Pb2SeS in R-3m, temperature: 300 by r²SCAN+rVV10 => lattice thermal conductivity along c at 300 K by the Boltzmann equation in r2SCAN 1.41 W/(m K)
LiAg3Ni2O6 in C2/m, temperature: 300 by Boltzmann equation in r²SCAN+U => mean lattice thermal conductivity at 300 K by the Boltzmann equation in r2SCAN+U 25.94 W/(m K), lattice thermal conductivity in its worst direction at 300 K by the Boltzmann equation in r2SCAN+U 21.77 W/(m K), ratio of the best direction's lattice thermal conductivity to the worst's at 300 K by the Boltzmann equation in r2SCAN+U 1.51, mean width of the phonons, as a share of their frequency, at 300 K by the Boltzmann equation in r2SCAN+U 0.93 %, share of the lattice thermal conductivity that is tunnelling between modes at 300 K by the Boltzmann equation in r2SCAN+U 1.14 %